DFT results

| Formula | Space group | System | Functional | Remark | Result |
|---|---|---|---|---|---|
| gas-phase reaction Si(CH3)3(N(CH3)2) + cyclo[NHSiH2NHSiH2] → Si(CH3)3(NHSiH2NHSiH2N(CH3)2) | - | second reactant: a molecular model of a silazane ring of two Si; surface modeled: silicon nitride | transition-state theory with Eckart tunneling on ωB97M-V//ωB97X-D3(BJ) | not checked against measurements; a structure keeps a stray imaginary mode | log10 per-collision reaction probability (HPL, 100 °C) -14.5; log10 per-collision reaction probability (HPL, 200 °C) -13.1; log10 per-collision reaction probability (HPL, 300 °C) -12.2; log10 per-collision reaction probability (HPL, 400 °C) -11.5 |
| bare amorphous HfO2 surface | - | reaction Hf* + 2 BBr3(g) → [2 B in Hf's place, with 2 Br adsorbed]* + HfBr4(g) at a top Hf atom (originally bonded to 5 O), 1.19 nm^2 surface supercell | ωB97M-V//r²SCAN+rVV10 | not checked against measurements; one patch of a glass that a learned potential made; the new atom lies far from the old one's site | conversion reaction energy -4.93 eV |
| bare W(110) | - | reaction C4H9* + H2O → C4H10 + OH* at a full inhibitor layer of butanethiol (bound by BuSH → C4H9* + S* + ½ H2; 2.7 per nm²), 1.48 nm² cell | r²SCAN+rVV10 | this method missed its lab check on layers' densities and losses | transition-state level, with the zero of energy at the separated reactants 0.38 eV; reaction energy from the separated reactants to the adsorbed products -1.06 eV; reaction energy between isolated reactants and isolated products -0.53 eV; overall reaction energy, separated reactants to separated products (annealed surface) -0.77 eV; by-product desorption energy 0.53 eV |
| Ni substituting for Al at the Σ5 (210)[001] symmetric tilt grain boundary in CsCl-type NiAl | - | one antisite atom per 0.73 nm² | RPBE | not checked against measurements | Rice-Wang embrittlement energy per antisite atom, negative if embrittling, antisite atom at the most stable site of either fracture surface 0.17 eV |
| α-aluminum oxide | - | complex of an O monovacancy and F on the O site, charge 0, spin 1/2, about C1 symmetry, nucleus: O with 4 Al at 1.85 to 2.02 Å, 3.05 Å from the atom with the most spin | hybrid DFT (HSE06) | - | ¹⁷O principal hyperfine coupling constant (smallest in magnitude) -34.8 MHz; intermediate-magnitude principal value of the ¹⁷O hyperfine tensor -35.5 MHz; largest-magnitude principal value of the ¹⁷O hyperfine tensor -51.3 MHz; core-polarization contribution to the ¹⁷O isotropic hyperfine coupling constant 3.38 MHz |
| the reaction CH2CC* → CH2* + C2* on Cu(111) | - | - | harmonic transition-state theory on RPBE//rev-vdW-DF2 | - | 200 °C forward rate constant, log10(k/s⁻¹) -9.1; 300 °C forward rate constant, log10(k/s⁻¹) -5.3; 400 °C forward rate constant, log10(k/s⁻¹) -2.6; log10 of the reverse rate constant in s⁻¹ at 300 °C, per site at unit coverages 7.1 |
| wurtzite-type AlN with scandium substituted on 8.33% of the cation sites | - | (0001) film with εxx = εyy = -1% in the film plane, one Al44Sc4N48 SQS supercell, all dipoles reversed together via the layered hexagonal structure | DFT (r2SCAN) | the same calculation in r2SCAN+rVV10 missed its lab check; real films switch at far lower fields | intrinsic Ec from the steepest slope of the path (forward) 39.2 MV/cm; backward intrinsic coercive field (maximum-slope estimate from the switching path) 39.3 MV/cm |
| AlMe2Cl adsorbed on bare tetragonal SrTiO3(001), SrO-ended | - | associative (non-dissociative) adsorption at 0.83 nm⁻² | HSE06-D3//r²SCAN+rVV10 | not checked against measurements; the real surface's reconstruction is left out; counts from the monomer, though the vapour can be largely dimers | binding energy to the surface (negative if bound) -3.92 eV |
| isolated neutral C–Sr atom pair | - | lowest state identified, spin-unrestricted SCF | scalar-relativistic r²SCAN | - | ⟨S²⟩ value at R = 0.125 Å 2.00; ⟨S²⟩ value at R = 0.15 Å 2.00; ⟨S²⟩ value at R = 0.2 Å 2.00; ⟨S²⟩ value at R = 0.25 Å 2.00; ⟨S²⟩ value at R = 0.3 Å 2.00; ⟨S²⟩ value at R = 0.35 Å 2.00 |
| gas-phase dissociative electron attachment e⁻ + InHMe → InH⁻ + CH3 | - | - | PBE0-D3(BJ)//ωB97X-D3(BJ) | not checked against measurements | thermodynamic threshold energy at 0 K 0.78 eV |
| gaseous [Zr(nPr)4]2 | - | - | PBE0-D3(BJ) | - | permanent dipole moment 3.25 D; energy of the highest occupied molecular orbital -6.33 eV; calculated HOMO-LUMO energy gap 4.96 eV; ZPVE 1938.0 kJ/mol; molar entropy under standard conditions of pressure, 298 K 1039 J/(mol K); strongest IR band position (harmonic) 3109 1/cm |
| the reaction RuO2* → RuO* + O* on Ru(0001) precovered with 3.9 C per nm² | - | 1.02 nm² cell | r²SCAN+rVV10//rev-vdW-DF2 | the same calculation in rev-vdW-DF2 missed its lab check on clean surfaces' barriers; the search may have missed a lower arrangement of the layer; any barrier to entering the layer is left out | apparent activation barrier, referenced to the gas-phase reactant -4.58 eV |
| low-density a-InGaZnO4 (ρ = 5.24 g/cm³) | - | O atom (neighbours Ga at 1.81 Å (which has 3 O), Zn at 1.97 Å (4 O), Zn at 1.99 Å (4 O); 2.62 Å from the defect) at an O vacancy (charge +1; the missing O was bonded to 2 Ga and 1 Zn; nearest metals Ga at 1.8 Å, Ga at 1.8 Å, Zn at 2.2 Å, Ga at 3.2 Å and In at 3.4 Å) | DFT (r2SCAN) | not checked against measurements; a learned potential made the glass; this form is never the stable one in HSE06 | one-third of the trace of the ¹⁷O hyperfine tensor -59.4 MHz; principal ¹⁷O hyperfine coupling constant of smallest magnitude -46.2 MHz; intermediate-magnitude principal value of the ¹⁷O hyperfine tensor -46.8 MHz; ¹⁷O hyperfine principal value (largest in magnitude) -85.3 MHz |
| clean Ge(001)-(2×1) under −3.0% biaxial strain | - | reaction GeH4(g) → GeH3* + H* (dissociative adsorption) at the two atoms of one dimer (bare Ge and bare Ge), periodic surface cell, 2.41 nm² | r²SCAN+rVV10 | this method missed its lab check on barriers | surface reaction barrier from the adsorbed reactant, E_act 0.66 eV; ΔE‡ measured from the infinitely separated reactants 0.29 eV; reverse barrier 1.95 eV; max(Ej − Ei) over all states i and later states j of the reaction path 0.66 eV |
| amorphous SiO2 with 4.1 OH per nm² | - | reaction O-H* + MoOF4 → O-MoOF3* + HF at a full inhibitor layer of (dimethylamino)trimethylsilane (bound by SiMe3(NMe2) + H* → SiC3H9* + C2H7N; 2.8 per nm²), 1.45 nm² cell | rev-vdW-DF2//r²SCAN+rVV10 | not checked against measurements; one patch of a glass that a learned potential made; the slab has a lower form | reaction energy from the separated reactants to the adsorbed products 0.40 eV; reaction energy between isolated reactants and isolated products 0.39 eV |
| gas-phase dissociative ionization e⁻ + GeH2(PMe3) → GeH(PMe3) + H⁺ + 2 e⁻ | - | - | B2GP-PLYP-D3(BJ)//ωB97X-D3(BJ) | not checked against measurements | thermodynamic threshold energy at 0 K 16.45 eV |
| molybdenite (molybdenum disulphide) | #194 | Na on the Mo site | hybrid DFT (HSE06) | - | (0/−) level relative to the valence band maximum 0.11 eV; (0/−) level's depth below the conduction band minimum 1.33 eV |
| Rh2Si(101) slab | #62 | outer planes as cut: Rh/Rh/Rh/Si at depths of 0.0/0.2/0.4/0.7 Å, number 1 by rising energy of 2 such terminations, which differ deeper down, axes: 5.5 × 3.9 × 7.4 Å | r²SCAN+rVV10//rev-vdW-DF2 | not checked against measurements | γ_surf (at mid-range chemical potentials) 2.98 J/m2 |
| the gas-phase dissociative ionization e⁻ + CH3CHFCH3 → CH3CHF + CH3⁺ + 2 e⁻ | - | parent molecule: 2-fluoropropane | CCSD(T)//ωB97X-D3(BJ) | - | thermodynamic threshold energy at 0 K 13.70 eV |
| GaN (gallium(III) nitride) | #186 | substitutional Ti on the Ga site at the (11-20) prismatic stacking fault, 1/2[1-101] translation, in the +1 charge state | HSE06 on r²SCAN geometries | not checked against measurements | E_seg at the site nearest the fault plane, negative for binding -0.090 eV; minimum segregation energy among sites near the fault, negative if attractive -0.104 eV |
| Pd2PbBi | Cm | r2SCAN structure, axes c < a < b | hybrid DFT (HSE06) | - | resistivity-mean free path product ρλ in the constant-λ approximation (from the orientationally averaged conductivity) 19.9 ×10⁻¹⁶ Ω m² |
| O vacancy with added H near the amorphous Al2O3/amorphous InGa3Zn2O8 interface | - | 1.2 Å into the a-Al2O3 from interface 1 | HISS | one site in one model; shallow levels aren't counted; the passivant doesn't stay bonded at the defect; includes a wider rearrangement of the stack; its depth differs with its charge | most stable defect charge state with the Fermi energy at the amorphous InGa3Zn2O8 valence-band edge 3 e; stable charge q with the Fermi energy at the amorphous InGa3Zn2O8 conduction-band edge 1 e |
| gaseous Ta(NH2)4 | - | name: tetraamidotantalum | binary-encounter-Bethe (BEB) theory on Hartree-Fock orbitals with an ωB97M-V threshold | not checked against measurements; Hartree-Fock's electronic state may differ from DFT's | electron-impact ionization rate constant (Maxwellian EEDF, Te = 2 eV) 1.3e-15 m³/s; electron-impact ionization rate constant (Maxwellian EEDF, Te = 3 eV) 6e-15 m³/s; electron-impact ionization rate constant (Maxwellian EEDF, Te = 5 eV) 2.8e-14 m³/s; electron-impact ionization rate constant (Maxwellian EEDF, Te = 10 eV) 1.2e-13 m³/s |
| gaseous MoCl(NCMe)2 | - | name: bis(acetonitrile)chloromolybdenum | ωB97M-V//ωB97X-D3(BJ) | - | E(cation//cation) − E(cation//neutral) -1.04 eV |
| diamond (carbon) | - | substitutional Mo dopant, neutral defect with 2 unpaired electrons | HSE06 (partly with r²SCAN force constants) + T-matrix | not checked against measurements; leaves out scattering by the defect's spin or reorientation; from a small supercell, whose images affect the defect strongly | resonance frequency for phonon scattering 5.3 THz |
| the gas-phase dissociation CFCl → CF + Cl | - | - | B2GP-PLYP-D3(BJ)//ωB97X-D3(BJ) | not checked against measurements | bond dissociation energy (BDE) at 0 K 3.28 eV |
| amorphous In-Ga-Zn oxide (In:Ga:Zn = 2:1:2) | - | O atom (bonded to 1 In and 2 Ga at 1.81 to 2.08 Å), defect-free, quenched sample 3 | r²SCAN with semicore states | such values missed their lab check; a learned potential made the glass | oxygen-17 quadrupolar coupling C_Q 5.22 MHz |
| Rh (rhodium metal) | #225 | freestanding (111) thin film (t = 0.66 nm), 3 layers of atoms, upper face decorated with ordered hydrogen adatoms (8 nm⁻²), J ∥ [10-1], T = 300 K | DFT (r2SCAN) | not checked against measurements; magnetic here, unlike the bulk, perhaps spuriously; functionals differ widely on its moments | ballistic Landauer conductance per unit width at μ − EF = -0.2 eV 15.1 G₀/nm; ballistic Landauer conductance per unit width at μ − EF = -0.1 eV 15.0 G₀/nm; ballistic Landauer conductance per unit width at μ − EF = +0.1 eV 14.4 G₀/nm; ballistic Landauer conductance per unit width at μ − EF = +0.2 eV 14.4 G₀/nm |
| F in place of one Ru atom 2.2 Å below the Ru/Si-terminated CsCl-type RuSi(110) surface | - | F relaxes off the site | r²SCAN+rVV10 on rescaled rev-vdW-DF2 geometries | the same calculation in rev-vdW-DF2 missed its lab check on pure metals; metastable, as the impurity lies over 1 eV lower away from the site | energy to replace one ruthenium atom with fluorine, referred to gaseous HF less half a molecule of H2 and to solid ruthenium 3.76 eV; energy of segregation from the corresponding site 4.2 Å deep to this site (negative if favorable) -0.64 eV |
| H-precovered 4H-SiC(0001) surface with bilayer steps, bare only where the reaction needs open sites | - | reaction GeH4(g) → GeH3* + H* (dissociative adsorption; GeH3 goes to the C atom and H to the Si atom) at an atom of a step's edge and a top atom bonded to it (bare C and bare Si), periodic surface cell, 2.62 nm² | r²SCAN+rVV10 | this method missed its lab check on barriers | surface reaction barrier from the adsorbed reactant, E_act 0.31 eV; ΔE‡ measured from the infinitely separated reactants -0.19 eV; reverse barrier 2.27 eV |
| a-InGaZnO (In:Ga:Zn = 2:1:1) | - | O atom (bonded to 2 In and 1 Ga; 2.94 Å from the defect) at interstitial H (charge -1; as a hydroxyl; nearest metals Ga at 2.4 Å, In at 2.5 Å, In at 2.6 Å, Zn at 2.7 Å and In at 3.0 Å) | DFT (r2SCAN) | not checked against measurements; a learned potential made the glass; it may ionize in a larger cell; metals trap two of the electrons, and in HSE06 such forms are almost never as stable as charge +1; without the cell's charged background, about 0.2 eV higher per unit of positive charge; with the core hole its sign may differ | initial-state oxygen 1s core-electron binding energy minus its mean value in the film without defects -0.01 eV; O 1s binding energy shift without final-state effects, relative to the same atom in the absence of the defect -0.09 eV |
| ZnEt2 adsorbed on bare Si0.5Ge0.5(100), with buckled dimers (p(2×2)) | - | associative (non-dissociative) adsorption at 0.82 nm⁻² | r²SCAN+rVV10 | one random arrangement of the alloy; at best metastable, as a reacted form is lower in r2SCAN+rVV10 | shortest bond from adsorbate Zn to surface Ge 2.79 Å; largest Zn-C bond length change upon adsorption 0.023 Å |